[SevenNet-0 (machine-learned potential)] orthorhombic IrYLa2O7 [Ama2]: atomic volume = 14.2 Å³/atom
[DFT-PBEsol] hexagonal Al3Cu3Ni2 [P-62m], (10-10) surface plane, thickness t = 5.6 Å: work function = 4.60 eV
[DFT (LDA)] tetragonal AlZn [P4/nmm], neutral Zn on the Al site, supercell size: 32 atoms, chemical potential limit: Zn-rich (remark: doubtful: it includes the strain energy of another functional's geometry): defect formation energy = 0.14 eV
[DFT-r2SCAN] hexagonal Li3Co2Ti3 [P-62m]: atomic volume = 14.6 Å³/atom
[DFT-PBEsol] hexagonal yttrium fluoroselenide (YSeF) [P63/mmc], (11-20) surface plane, thickness t = 5.9 Å: ionization potential (IP) = 5.67 eV
[PET-OMAD-S (machine-learned potential)] monoclinic Y2C3N6 [C2/m]: heat of formation = -0.88 eV/atom
[DFT-PBEsol] trigonal AlInSrGe2 [P3m1], (11-20) surface plane, thickness t = 8.7 Å: CBM depth below vacuum = 3.58 eV
[DFT-HSE06] hexagonal Nb3Ti2Ge3 [P63/mcm], vanadium atom occupying a Ti lattice site, 1 in every 8 substituted (remark: doubtful: the cells may differ in a second way, such as a distortion that only some of them made, so their differences needn't come from the stated change): electronic density of states near the Fermi level (within about 0.4 eV) = 0.540 states/eV per atom
[DFT-PBEsol] orthorhombic AuPdCs2O4 [Amm2], (010) surface plane, thickness t = 13.0 Å: work function = 3.70 eV
[vdW-DF2] Sc3InAl3N7 [Cm], Pb substituting for Sc (site 3 of 3), 1 in 9: total spin magnetic moment of the cell = 1 μB, largest on-site spin moment = 0.200 μB
[DFT-PBEsol] tetragonal Sc3Mg5 [I4/mmm], (100) surface plane, thickness t = 10.0 Å: electronic density of states near the Fermi level (within about 0.2 eV) = 1.186 states/eV per atom
[HISS] orthorhombic TaCuRb2Se4 [Fddd], (010) surface plane, thickness t = 10.4 Å: calculated lowest direct band-gap energy E_dir = 2.598 eV
[SG4] tetragonal GaMg4Ba5 [P4/mmm], (101) surface plane, thickness t = 8.1 Å (remark: doubtful: it includes the strain energy of another functional's geometry): surface energy per unit area = 0.51 J/m²
[TM] TaNbNi2Si2 [Pmn21] (remark: doubtful: it includes the strain energy of another functional's geometry): heat of formation = -0.82 eV/atom
[HSE12s] orthorhombic Pt4ScMgSi2 [Amm2], neutral Pt on the Si site (6-fold site), 24 atoms per supercell: electronic density of states near the Fermi level (within about 0.4 eV) = 0.297 states/eV per atom
[DFT-r2SCAN] monoclinic SnCoLi2S4 [Pc], Na atom occupying a Li lattice site (site 2 of 2), 1 in every 8 substituted: total spin magnetic moment of the cell = 12 μB, largest on-site spin moment = 2.422 μB
[WC] Mg2Si [P4/nmm], (100) surface, 10.3 Å film: electronic density of states near the Fermi level (within about 0.2 eV) = 0.325 states/eV per atom
[DD-RSH-CAM] BaAgCuSeS [C2/m]: calculated energy band gap = 2.45 eV
[r²SCAN+SOC] monoclinic Al3Pt2Sr2 [C2/m], (001) surface plane, thickness t = 19.4 Å: electronic density of states near the Fermi level (within about 0.2 eV) = 0.367 states/eV per atom
[DFT-HSE06] tetragonal Au8V [I4/mmm] (remark: not the ground state): magnetization M = 0.34 μ_B/atom
[DFT-r2SCAN] rhombohedral potassium niobate, Bi atom occupying a Nb lattice site, 1 in every 7 substituted: lattice parameter along the a axis = 5.701 Å, unit-cell parameter c = 6.996 Å, average nearest-neighbor distance at the 6-coordinate dopant site = 2.091 Å, relative change in volume per atom = 0.902 %
[DFT-r2SCAN] TiRu3Al2 [Cmmm], (010) surface, 19.0 Å film: calculated energy band gap = 0.00 eV
[vdW-DF2] rhombohedral Cu3Pt5 [R-3m] (remark: doubtful: it includes the strain energy of another functional's geometry): heat of formation = 0.00 eV/atom
[r²SCAN+rVV10] La2Ni3PtSi2Ge2 [I212121]: atomic volume = 16.9 Å³/atom
[DFT-HSE06] triclinic Cd5MgS2Te4 [P1], neutral Mg on the Cd site (site 3 of 5), 24 atoms per supercell: calculated largest energy gap near the Fermi level = 1.311 eV, calculated HOMO-LUMO energy gap ΔEHL = 1.311 eV
[PET-OMAD-S (machine-learned potential)] SnGeCSi5 [P222]: atomic volume = 18.8 Å³/atom
[DFT-HSE06] tetragonal lead chromate (PbCrO4) [I41/a]: density = 6.315 g/cm³, avg. NN distance rNN = 1.801 Å, lattice parameter along the a axis = 5.219 Å, unit-cell parameter c = 12.48 Å, average nearest-neighbor distance around Pb (CN = 8) = 2.644 Å; vs observed: PbCrO4 (P21/c): density = 6.123 g/cm³
[HISS+SOC] monoclinic PbGe2F6 [C2/m]: calculated lowest direct band-gap energy E_dir = 4.712 eV, direction-averaged hole mass mh (harmonic mean) = 1.308 m_e
[PET-MAD-S 1.6 (machine-learned potential)] TaMo5 [C2/m]: atomic volume = 16.1 Å³/atom
[PET-MAD-S 1.6 (machine-learned potential)] rhombohedral ZnHg2MgTe4 [R3m]: heat of formation = -0.51 eV/atom
[DFT (LDA)] trigonal Ti5ZrC6 [P-3m1], vanadium atom occupying a Ti lattice site (site 1 of 3), x_V = 20%: electronic density of states near the Fermi level (within about 0.4 eV) = 0.253 states/eV per atom
[DFT-r2SCAN] Pb8Sn2S5Se5 [P-1], neutral S-on-Se antisite (site 1 of 3), 40-atom cell, from the pure elements: defect formation energy = -0.01 eV